Calculated properties

An excess electron self-trapped as a small polaron in CdP4 (cadmium tetraphosphide) [#14] was studied in r²SCAN (remark: no self-trapped carrier was found), where its trapping energy equals 0.00 eV.